First-principles data

According to PBEsol on r2SCAN+rVV10 geometries, an unsupported 8-cation-layer (011) slab cleaved from ferroelectric o-ZrO2 (Pca21) (polar c axis, 1 O replaced by NH per 38 Å² cell on each surface, faces labeled by the as-cut polarization) (remark: not checked against measurements; the film left that phase as it relaxed, and what it became depends on the search; sensitive to the arrangement of H) has a vacuum level difference between the polar faces (positive minus negative) of 0.00 eV.
At the RPBE on r2SCAN geometries level, vacancy-mediated Fe diffusion in nickel monosilicide in Pnma, #62 (Ni-site species + V_Ni pair, cell setting b < a < c, chemical-potential range cut off by elemental precipitation or spontaneous vacancies, stability against other compounds not imposed) (remark: the same calculation in r2SCAN missed its lab check; an upper bound; diffusion in real samples may be far faster) shows an activation energy for diffusion including vacancy formation in the nickel-rich limit of 4.28 eV and an activation energy for diffusion including vacancy formation in the silicon-rich limit of 3.35 eV.
According to r2SCAN, an In atom (bonded to 5 O; to 6 O without the defect; 2.62 Å from the defect) at an O vacancy (charge +2; the missing O was bonded to 3 In and 1 Zn; nearest metals In at 2.4 Å, Zn at 2.5 Å, In at 2.6 Å, In at 2.6 Å and In at 3.4 Å) in amorphous oxide with a metal composition of In:Ga:Zn = 2:1:1 (remark: such values missed their lab check, which had only other elements; a learned potential made the glass) has a nuclear quadrupole interaction constant C_Q(¹¹⁵In) of 256 MHz and an EFG tensor asymmetry of 0.67.
According to r2SCAN+rVV10, NEt3 adsorbed on TiN(111), with a full layer of O in the places of the next N (coverage 1.08 per nm², intact) (remark: an idealized termination; a bond of the surface opens) has a surface deformation energy of 1.46 eV, a molecular deformation energy on adsorption of 0.25 eV, an adsorbate-surface interaction energy relative to the deformed fragments of -2.98 eV and a nonlocal dispersion component of E_ads of -0.46 eV.
According to ωB97X-D3(BJ), gaseous MoO2F2⁺ (doublet, cation of: difluorodioxomolybdenum) has a center-to-ligand d_min(Mo–O) of 1.639 Å, a longest Mo(center)–O(ligand) distance of 1.783 Å, a distance between the central Mo atom and a coordinating F atom of 1.781 Å, a θ(F–Mo–F) of 115 deg, a minimum bond angle θ(F–Mo–O) of 110 deg and a maximum F-Mo-O angle of 111 deg.
At the DD-PBE0 level, N on O's site in amorphous Ga-Zn oxide (Ga:Zn = 5:1) (at an O site originally bonded to Ga at 1.84 Å, Ga at 1.92 Å, Ga at 1.96 Å) (remark: a learned potential made the glass; not checked against measurements, and a related check on crystals missed; one site in one model) shows an E_c − ε(1+/1-) of 2.17 eV and an ε(1+/1-) − E_v of 2.78 eV.
At the optB88-vdW//rev-vdW-DF2 level, SiCl4 on Si-terminated tetragonal MoSi2(112) in the presence of preadsorbed oxygen (12.1 × 10¹⁴ atoms/cm²) (1.24 nm² of surface per periodic cell) (remark: the same calculation in rev-vdW-DF2 missed its lab check on clean surfaces; the surface itself rearranges; the layer has a lower arrangement that the search missed; may include a further rebuilding of the surface) shows an E_ad (negative = bound) of -0.68 eV and an E_ads − E_ads(clean surface), positive if weaker of -0.17 eV.
According to r2SCAN+rVV10//rev-vdW-DF2, AlH(CH3)2Cl* + Rh(CO)2* → Al(CH3)2Cl* + RhH(CO)2* on RhAl(110) (Al/Rh termination) (remark: the same calculation in rev-vdW-DF2 missed its lab check; a bond is so stretched that an adsorbate may be little more than its pieces; the saddle has no imaginary mode on a rigid slab; the barrier may be far too high, as the path may not begin at the reactant's lowest pose) has an E_TS − E_IS, with the reactants adsorbed separately as the initial state of 1.05 eV.